Calculated properties

intermetallic PrNi2Sn2 [I4/mmm], (1 0 3) surface plane, no spin | r²SCAN+rVV10 | work function 4.16 eV